BaSrC2O6 in P21/m by HSE06 hybrid DFT => avg. distance from Sr to its 7 NNs 2.537 Å
BaSrPtO3 in C2/m, #12 by r2SCAN meta-GGA => avg. distance from Sr to its 7 NNs 2.621 Å